At the HSE06 level, DyMoO6Sr2 (space group P21/c) (remark: 4f levels left out) shows a calculated Eg^dir of 1.38 eV.

According to r²SCAN, ScGa3N4 (space group Cm) has a calculated Eg^dir of 2.67 eV.

At the HSE06 level, K2O7U2 (space group P21/c) shows a calculated Eg^dir of 3.69 eV, a density of 5.99 g/cm³ and a decomposition energy ΔEd (compound minus competing phases) of -76 meV per atom.

According to HSE06, BiCsS4Si (space group P21/c) has a calculated Eg^dir of 3.37 eV.